Formula	System	Theory	Remark	Result
fluorinated ZnO(10-10) surface of wurtzite, 11.9 F per nm²	surface Zn atom (bonded to 2 F and 2 O, and to Cl of the adsorbate; 1.3 Å below the adsorbate-free surface's top heavy atom) beside reacted TiCl4 (split into Cl3Ti (on F, O and Zn) and Cl (on Zn)), coverage 0.75 per nm²	r2SCAN on r2SCAN+rVV10 geometries	the surface is metastable, as it has a lower form; other products may be lower	Bader charge of Zn (ground state) 1.38 e; Bader charge of Zn (with the core hole, counting its charge) 1.96 e
sphalerite ZnSe	point defect Se_{i}, charge 0	r²SCAN	-	Bader charge of Zn (mean over 2 atoms 4.6 Å from the defect's centre) 0.81 e; Bader charge of Zn (mean over 2 atoms 4.7 Å from the defect's centre) 0.80 e